alpha-cristobalite SiO<sub>2</sub> (101) surface carrying 4.9 × 10¹⁴ single silanols/cm², band of the bend of OH bonded to Si (the higher in wavenumber of 2 such; one mode per cell) at the reacting site after the step O-HfBr3* + NH3 → O-HfBr2(NH2)* + HBr (earlier: HfBr4 binds at O-H and loses Br as HBr), cell area 1.6 nm² by PBEsol (remark: not checked against measurements; another conformer than in r2SCAN+rVV10; the product may have lower forms; rough, from few k-points) → I<sub>IR</sub> per cell (in-plane, x + y) 32 km/mol
a-InGaZnO (In:Ga:Zn = 1:2:1), O atom (bonded to 1 In, 1 Ga and 2 Zn; 3.32 Å from the defect) at interstitial H (charge +1; as a hydroxyl; nearest metals Ga at 2.5 Å, Ga at 2.5 Å, Zn at 2.9 Å, In at 3.0 Å and In at 3.9 Å) by LAK on r2SCAN geometries (remark: such values missed their lab check; a learned potential made the glass) → ¹⁷O C_Q 1.46 MHz
Si0.5Ge0.5(100)-(2×1), with one F on each dimer atom, etch step (*Ge)(*Si)SiF2 + F2(g) → (*Si)SiF3 + *GeF (F2 breaking the Si-Ge back bond; once the site has reacted with 1 F2), at a site where one Si atom starts bonded to F at 1.59, F at 1.59, Si at 2.34, Ge at 2.38 Å, 1.22 nm² cell by rev-vdW-DF2//r2SCAN+rVV10 (remark: not checked against measurements; one random arrangement of the alloy) → adsorption energy of the reactant in the initial state, negative when bound -0.14 eV
MFM capacitor at V = 0 (film: Pca21 Hf<sub>0.5</sub>Zr<sub>0.5</sub>O<sub>2</sub> (111), both electrodes: Ru (0001)), 6 cation planes thick, ordered alloy, hcp Ru strained to the oxide's in-plane lattice, abrupt single-domain model, P relative to fluorite (cubic), top Ru electrode with its interface plane replaced by Pt, P away from the top interface by RPBE on r2SCAN+rVV10 geometries (remark: not checked against measurements) → shift of the top interface's electron barrier from the unmodified interface's 0.47 eV
silicon cluster Si(SiH<sub>3</sub>)<sub>2</sub>(OH)-H: Si-H cleavage by aqueous OH⁻ with N(CH<sub>3</sub>)<sub>4</sub>⁺, explicit solvation by 3 extra waters, 1 molar etchant in preassociated form, associative channel by r2SCAN-D4/SMD//B3LYP-D4 (remark: this method missed its lab check; rough, as its top isn't a saddle) → activation free energy at 25 °C (largest rise from the reactants or any earlier minimum) 61.1 kJ mol⁻¹, log₁₀(k<sub>TST</sub>/s⁻¹) per bond (25 °C, [preassociated etchant] = 1 M) 2.1
0.8 HF nm⁻² on initially bare hexagonal La<sub>2</sub>O<sub>3</sub>(0001), 1.20 nm² surface cell by r2SCAN+rVV10 (remark: a rebuilt layer, which a real surface needn't reach; from a provisional projection) → mean ICOHP per F–La bond, added F with 3 La neighbours -2.46 eV, mean ICOBI per F–La bond, added F with 3 La neighbors 0.28
indium gallium oxide (amorphous, 1 In per 1 Ga), O atom (bonded to 2 In and 1 Ga; 2.91 Å from the defect) at an O vacancy holding two H (charge +2; as one H on metal and a hydroxyl; the missing O was bonded to 2 In and 1 Ga; nearest metals Ga at 1.8 Å, In at 2.3 Å, In at 2.9 Å, In at 3.7 Å and Ga at 3.7 Å) by r2SCAN (remark: such values missed their lab check; a learned potential made the glass) → ¹⁷O C_Q 5.01 MHz, quadrupolar asymmetry 0.26
cubic BAs (F-43m), Ge substituting for B, spin magnetic moments of 0 and 1 μB in charge states +1 and 0, respectively by HSE06 (remark: such values missed their lab check) → E<sub>rel</sub> (q = +1, from the q = 0 geometry) 0.02 eV, S (q = +1, from the q = 0 geometry) 0.59, ħΩ (charge +1, +1/0 configuration coordinate) 36 meV, E<sub>rel</sub> (q = 0, from the q = +1 geometry) 0.02 eV, S (q = 0, from the q = +1 geometry) 0.57, ħΩ (charge 0, +1/0 configuration coordinate) 33 meV
process Si(NH<sub>2</sub>)<sub>3</sub>(SiH<sub>3</sub>) + H<sub>2</sub>O → Si(OH)(NH<sub>2</sub>)<sub>3</sub> + SiH<sub>4</sub> in the aqueous phase, purely implicit solvation in pure water, undissociated molecules at 1 M by r2SCAN-D4/SMD//B3LYP-D4 (remark: checked against only a few measurements) → reaction free energy at 25 °C -121.4 kJ mol⁻¹
rutile GeO<sub>2</sub> (P4<sub>2</sub>/mnm), O-site vacancy paired with Ga substituting for Ge, charge 0, spin 1/2, about Cs symmetry, nucleus: O with 3 Ge at 1.85 to 1.94 Å, 3.32 Å from the atom with the most spin, mean of 2 alike by r2SCAN on HSE06 geometries (remark: this charge is never the stable one) → eQV_zz/h at the ¹⁷O nucleus 7.37 MHz, spin density integrated over the atom's Voronoi cell 0.026 electrons
HfO<sub>2</sub> (polar orthorhombic, No. 29) doped with Y and W on 6.25% and 3.12% of the cation sites respectively, all stresses relaxed to zero, one SQS model Hf<sub>29</sub>Y<sub>2</sub>WO<sub>64</sub>, homogeneous (not domain-wall) switching with polar and spacer layers swapped by r2SCAN+rVV10 (remark: this method missed its lab check; another path to the same state is lower; real films switch at far lower fields) → intrinsic coercive field for forward switching, from the steepest slope of the energy path 13.9 MV/cm, intrinsic coercive field from the maximum slope of the switching path, backward 14.7 MV/cm
Si (Fd-3m), Be interstitial at the interstitial-type Frank partial dislocation, Burgers vector 1/3⟨111⟩, line along ⟨110⟩, fault plane (111), core structure: 5/7 ring, with every atom fourfold, one defect per 15.4 Å of line by r2SCAN (remark: this method missed its lab check) → binding energy to the dislocation (positive = attractive) at a Fermi level 0.16 eV above the VBM 0.98 eV, binding energy to the dislocation (positive = attractive) at a Fermi level 0.42 eV above the VBM 1.24 eV
reaction N2* → 2 N* on Mo/Si-terminated tetragonal MoSi2(110) by RPBE//rev-vdW-DF2 (remark: not checked against measurements) → surface reaction energy ΔE, each adsorbate in its own cell -1.21 eV
aqueous reaction in which the HO<sub>2</sub>⁻ anion oxidizes the germanium–silicon bond of the SiGe model cluster Ge(OH)<sub>2</sub>F-SiH<sub>3</sub>, stepwise oxidative pathway, 1 M etchant, 3 added explicit waters by LC-ωPBE-D3(BJ)/SMD//B3LYP-D4 (remark: this method missed its lab check; another path, with a much lower barrier, may be taken instead; ωB97M-V's barriers for Ge and SiGe are far above those from measured etch rates) → activation free energy at 25 °C (largest rise from the reactants or any earlier minimum) 51.6 kJ mol⁻¹, common logarithm of the transition-state theory (TST) rate per bond per second in 1 molar etchant at 25 °C 3.8
ZnTe (space group F-43m) doped with Br to 1.1×10²¹ cm⁻³ (6.25% substitution of Te), periodic impurity array (q = 0), undoped r2SCAN+rVV10 latt. params., w/o SOC by LAK on r2SCAN geometries (remark: the same calculation in HSE06 missed its lab check) → computed change in E<sub>g</sub> with doping (host-like valence edge to host-like conduction edge) -0.186 eV
InGaZnO<sub>4</sub> (P2/m), F in an interstitial position paired with F substituting for O, cation-ordered structure, O site coordinated by 2 Ga + 2 Zn (mean distance 1.99 Å), total magnetic moment 1 μB for q = +1 and 0 μB for q = 0 by HISS + one-dimensional multiphonon theory with HSE06 coupling (remark: near or past the s-wave limit, so it only shows fast capture; such values missed their lab check badly, and real capture can be far faster) → hole-capture cross section of the 0 charge state at room temperature, direct multiphonon process 8.4e-15 cm²
amorphous In-Ga-Zn oxide (In:Ga:Zn = 3:1:2), Zn atom (bonded to 5 O; 3.78 Å from the defect) (the higher in coupling of 2 such) at an O vacancy with one H 2.8 Å away (charge -1; as H on metal; the missing O was bonded to 2 In, 1 Ga and 1 Zn; the metals nearest to the vacant site are In at 1.5 Å, In at 2.1 Å, Zn at 2.2 Å, Ga at 2.2 Å and Ga at 3.4 Å) by r2SCAN (remark: such values missed their lab check; a learned potential made the glass; metals trap two of the electrons, and in HSE06 such forms are almost never as stable as charge +1) → ⁶⁷Zn quadrupolar coupling constant C_Q -24.0 MHz, quadrupolar asymmetry 0.80
TaC (Fm-3m), vacancy-assisted Sb migration, occupying the C lattice site, associated with a missing C atom by r2SCAN (remark: not checked against measurements; may not be converged with the cell's size) → solute–vacancy binding energy (positive = attractive) 0.42 eV
Ge (Fd-3m), ordered As-for-Ge substitution (1 per 16 Ge sites), charge-neutral Ge<sub>15</sub>As cell with F-43m symmetry, sheared on the (111) plane in the [11-2] direction, remaining stresses relaxed to zero by r2SCAN → shear stress (true) at 38.5% applied shear strain 5.55 GPa, shear stress (true) at 42% applied shear strain 5.44 GPa
a shorted capacitor of tetragonal (P4mm) BaTiO3 (001) between Pt(001) electrodes, 17 cation planes thick, ending in BaO, fcc Pt strained to fit the film, abrupt single-domain model, with Sr in place of all the outermost cations at its top interface, at the bottom electrode by PBEsol on r2SCAN+rVV10 geometries (remark: the same calculation in r2SCAN+rVV10 missed its lab check; includes any change in the interface's bonding) → n-type Schottky barrier for P away from the electrode relative to P toward it -0.42 eV
free-standing (001) slab of monoclinic (P21/c) Hf<sub>0.5</sub>Zr<sub>0.5</sub>O<sub>2</sub> with 6 cation layers, Hf and Zr in alternate planes, 2×1 cell, bare, doped with 1 Zn for Hf and 1 O vacancy per 53 Å² cell, dopants in the middle layers by r2SCAN+rVV10 (remark: not checked against measurements) → energy of solution with wurtzite ZnO as reactant and monoclinic HfO<sub>2</sub> as product 1.495 eV per Zn
free-standing (001) slab of monoclinic (P21/c) HfO<sub>2</sub> with 6 cation layers, Ta,N co-doped 2×1 cell, 1 Ta on Hf and 1 N on O per 53 Å² cell, bare, dopants in the second cation layer by one-shot HSE06 on r2SCAN+rVV10 orbitals and geometries (remark: the same calculation in r2SCAN+rVV10 missed its lab check) → segregation energy from the film center, negative if favorable -0.130 eV per Ta
gas-phase ligand-exchange reaction GaH<sub>2</sub>F + SiH<sub>4</sub> → GaH<sub>3</sub> + SiH<sub>3</sub>F by CCSD(T)//ωB97X-D3(BJ) (remark: not checked against measurements; its basis overbinds saddles with such heavy atoms, so the barrier is probably too low) → H(TS) − H(separated reactants) at 298 K on the singlet (S = 0) surface 21.3 kJ mol⁻¹
HfOF<sub>2</sub> in the amorphous phase, reaction Hf* + 4 F* + 2 SiI4(g) → Hf vacancy + HfF2I2(g) + 2 SiFI3(g) at a top Hf atom (originally bonded to 6 F), 1.39 nm² surface cell by HSE06-D3(BJ)//r2SCAN+rVV10 (remark: r2SCAN+rVV10 missed its lab check on which materials etch; one site of one small amorphous model) → ΔE<sub>rxn</sub> per atom removed (overall reaction) 2.24 eV
the reaction SiF2N(CH3)2* → SiFN(CH3)2* + F* on Si-terminated Mo5Si3(110) by harmonic transition-state theory on rev-vdW-DF2 (remark: this method missed its lab check on barriers) → log10 k<sub>fwd</sub> (s⁻¹) at 200 °C 5.3, log10 k<sub>fwd</sub> (s⁻¹) at 300 °C 6.9, log10 k<sub>fwd</sub> (s⁻¹) at 400 °C 8.0, log10 of the reverse reaction rate per site in s⁻¹ at unit coverages and 300 °C 8.9
amorphous SiO2 on amorphous InGaZnO4, Zn atom (bonded to 4 O at 1.92 to 2.07 Å; 2.4 Å from the defect's centre; 6.1 Å into the amorphous InGaZnO4 from the other interface) at an O vacancy with added H (charge +3; 6.3 Å into the amorphous InGaZnO4 from the interface) in a stack by PBEsol ΔSCF on HSE06 geometries (remark: atoms' shifts narrowly missed their lab check; one small model of the interface; includes a wider rearrangement of the stack; an unsure alignment; atoms move off their sites; the passivant doesn't stay bonded at the defect) → defect-induced shift in the Zn 2p binding energy of the same atom 0.98 eV, initial-state component of the Zn 2p CLS vs. the same atom in the defect-free cell 1.09 eV, final-state relaxation contribution to the Zn 2p BE shift vs. the same atom with no defect -0.11 eV
vacancy-compensated, anion-doped Pca2₁ ZrO<sub>2</sub> with N on 3.12% of anion sites and 1.56% of O sites empty, (111) film, 0% biaxial strain, Zr<sub>32</sub>O<sub>61</sub>N<sub>2</sub> supercell, uniform polarization reversal via the tetragonal phase by LDA (remark: the same calculation in r2SCAN+rVV10 missed its lab check; real films switch at far lower fields) → intrinsic coercive field for forward switching, from the steepest slope of the energy path 8.7 MV/cm, intrinsic coercive field from the maximum slope of the switching path, backward 6.9 MV/cm
2×1-reconstructed Ge(001), otherwise H-terminated, reaction SiH2Cl2(g) → SiHCl2* + H* (dissociative adsorption; SiHCl2 goes to the Sn atom and H to the Ge atom) at the two atoms of one dimer (bare Ge and bare Sn), 2.56 nm² surface cell by r2SCAN+rVV10 (remark: one fragment hasn't reached its own site; other bonds change too; the product isn't quite the equation's) → ΔE<sub>ZPE</sub> of the product state, referenced to the separated reactants -0.05 eV
4H-SiC, O in an interstitial position paired with Cl substituting for C, 4H polytype, charge -1, on the C site with 4 Si at 1.89 Å, atom: O with 3 Si at 1.69 to 1.95 Å, part of the defect by r2SCAN → QTAIM atomic charge of O in the ground state -1.68 e
tetragonal BaTiO3 (P4mm), Ce on Ba's site by r2SCAN with HSE06 band edges (remark: the perfect host is probably unstable at 0 K; less sure for a partly filled d or f shell; the host's gap is unsure; not checked against measurements) → trap level E<sub>t</sub> − E<sub>v</sub> (+/2+) 1.91 eV, trap depth E<sub>c</sub> − E<sub>t</sub> (+/2+) 1.40 eV
V_O–H complex near the a-Al<sub>2</sub>O<sub>3</sub>/β-Ga<sub>2</sub>O<sub>3</sub>(-201) interface, 5.0 Å from interface 1 on the amorphous Al<sub>2</sub>O<sub>3</sub> side by HSE06 (remark: one site in one model; not checked against measurements) → energy required to remove the H atom to a free neutral atom at fixed defect charge +1 3.75 eV
a-InGaZnO (In:Ga:Zn = 3:1:1), O atom (bonded to 1 In and 2 Ga; 2.97 Å from the defect) at interstitial H (charge -1; as H on metal; nearest metals In at 1.9 Å, In at 1.9 Å, Ga at 3.2 Å, Ga at 3.3 Å and Ga at 3.3 Å) by r2SCAN (remark: such values missed their lab check; a learned potential made the glass; usually not the lowest form at this charge) → ¹⁷O C_Q 4.39 MHz, quadrupolar asymmetry 0.75